compound & space group & case & functional & result \\
\hline
ZnIn2TeS3 & P2/m & - & ensemble Monte Carlo (on r2SCAN's valleys corrected by HSE06) & transient electron drift velocity averaged over the initial 50 nm at 100 kV/cm 1.23 10⁷ cm/s; electron drift velocity under an applied field of 100 kV/cm 0.90 10⁷ cm/s \\
WRuSi & No. 62 & (210)-oriented surface & r2SCAN & electron work function 4.8 eV \\
Sr$_{4}$Ta$_{3}$VO$_{12}$ & No. 12 & (112)-oriented surface & r2SCAN & surface energy 1.2 J m-2 \\
Ti$_{2}$AlC MAX phase & - & - & r2SCAN & ρ(300 K) for 8 nm × 8 nm wire (r2SCAN, SOC-corrected where applicable) 16.9 micro-ohm cm; τ$_{Drude}$ (300 K, r2SCAN, SOC-corrected where applicable) 27.8 fs; electrical resistivity due to phonon scattering at 77 K in the Ziman approximation, using r2SCAN with any correction for spin-orbit interaction 0.66 micro-ohm cm; ω$_{p}$ (r2SCAN + SOC correction, if any) 3.95 eV; r2SCAN phonon-limited temperature coefficient of resistivity α at 300 K with any correction for spin-orbit coupling 0.449 % per K; ratio of worst-direction to best-direction resistivity in r2SCAN, after any SOC correction 3.92 \\